First-principles data

- monoclinic LuYO4 (010) in Cm, 3.6 Å thick layer: GGA-PBEsol valence band maximum below the vacuum level 4.75 eV
- monoclinic Zn2CdIn3P3Se3 in Cm: DFT-LDA (remark: doubtful: it includes the strain energy of another functional's geometry) E_f -0.41 eV atom⁻¹
- orthorhombic Mg2Co4AsP3 in Amm2: HSE density of states N(E) averaged over approximately E_F ± 0.4 eV 0.364 states/eV per atom, mixing energy relative to MgCo2P2 and MgCo2As2 in the I4/mmm structure 43.67 meV atom⁻¹
- K2Te3 in Pnma: HSE calculated largest gap near E_F 1.332 eV, calculated highest occupied to lowest unoccupied eigenvalue gap 1.332 eV
- trigonal SrCa2As2 in P-3m1, bismuth incorporated on the calcium sublattice, substituted fraction x = 1/12: vdW-DF-cx (remark: doubtful: it includes the strain energy of another functional's geometry) substitutional energy 2.49 eV
- Cd7SSe2Te4 in Cm, Hg substituting for Cd (site 4 of 7), 1 in 14: GGA-PBEsol calculated largest gap near E_F 0.255 eV, calculated highest occupied to lowest unoccupied eigenvalue gap 0.255 eV
- trigonal Pt2Al3 in P-3m1, titanium incorporated on the platinum sublattice, substituted fraction x = 1/18: PBEsol+DMFT maximum dynamically screened moment of a d shell in the paramagnetic state 0.576 μ_B, largest instantaneous d-electron local moment 1.762 μ_B
- monoclinic Hf2Ti2SnS10 in C2/m, free-standing 2D crystal, 1L nanosheet: SOGGA conduction band minimum below the vacuum level 5.61 eV
- Cd4OF6 in P42/nmc, neutral Cd interstitial, 44-atom cell: RS-DDH calculated largest gap near E_F 3.407 eV, calculated highest occupied to lowest unoccupied eigenvalue gap 1.607 eV
- monoclinic CuMnBiSe3 (100) in P2_1/m, 15.1 Å thick layer: HSE (remark: not the ground state) total magnetic moment per atom 0.83 μB/atom
- monoclinic SiSSe in C2/m, boron incorporated on the silicon sublattice, substituted fraction x = 1/12: r2SCAN+D3(BJ) cell spin magnetic moment 1 μ_B, maximum site-projected spin moment 0.139 μ_B
- Mg4La2PtAg in Amm2, (110) surface, 7.8 Å film: GGA-PBEsol density of states N(E) averaged over approximately E_F ± 0.2 eV 0.777 states/eV per atom
- tetragonal V7Cr (100) in I4/mmm, 10.4 Å thick layer: r2SCAN+rVV10 work function φ 4.98 eV
- hexagonal MoVS2Se2 in P-6m2, bismuth incorporated on the molybdenum sublattice, substituted fraction x = 1/4: rVV10 a-axis lattice constant 3.367 Å, lattice constant c 12.47 Å, average nearest-neighbor distance at the 6-coordinate dopant site 2.824 Å, relative change in volume per atom 4.447 %
- Hf2ZrTiTe8, neutral tellurium vacancy (next to 2 Hf and 1 Ti) in a sheet, 36-atom supercell, elemental reference states: AM05 (remark: doubtful: it includes the strain energy of another functional's geometry) formation energy 2.08 eV
- SbTaO4 in Pnna, Mo substituting for Ta, 1 in 8: GGA-PBEsol cell spin magnetic moment 1 μ_B, maximum site-projected spin moment 0.449 μ_B
- orthorhombic CaMn2NAs in Cmcm, neutral arsenic vacancy, 30-atom supercell, elemental reference states: SevenNet-0+D3(BJ) (machine-learned potential) formation energy 2.40 eV
- rhombohedral LiAgPb2Cl6 in R3, neutral oxygen at an interstitial site, 40-atom supercell, elemental reference states: HSE (remark: doubtful: it includes the strain energy of another functional's geometry) formation energy 1.20 eV
- beta-BiTaO4, palladium incorporated on the tantalum sublattice (site 1 of 2), substituted fraction x = 1/4: SCAN+rVV10 cell spin magnetic moment 1 μ_B, maximum site-projected spin moment 0.243 μ_B
- tetragonal YCu2Ga2 in I4/mmm, strontium incorporated on the yttrium sublattice, substituted fraction x = 1/5: HSE (remark: doubtful: the average over energy may be far from the value at the Fermi level itself, and can even change the other way) density of states N(E) averaged over approximately E_F ± 0.4 eV 0.398 states/eV per atom
- monoclinic Y2Au2Zn3 in C2/m: GGA-PBEsol E_f -0.60 eV atom⁻¹
- tetragonal Be12Pd in I4/mmm, cadmium incorporated on the palladium sublattice, substituted fraction x = 1/4: r²SCAN a-axis lattice constant 7.298 Å, lattice constant c 4.218 Å, average nearest-neighbor distance at the 20-coordinate dopant site 2.731 Å, relative change in volume per atom 2.024 %
- orthorhombic Cs2Li2CdHgSe4 in C222: PET-OMAD-S (machine-learned potential) transverse sound velocity v_t of the polycrystalline aggregate 1.598 km/s, θ_D from elastic constants 175.3 K
- tetragonal MgHfZn (100) in P4/nmm, 6.4 Å thick layer: HSEsol+SOC density of states N(E) averaged over approximately E_F ± 0.2 eV 0.544 states/eV per atom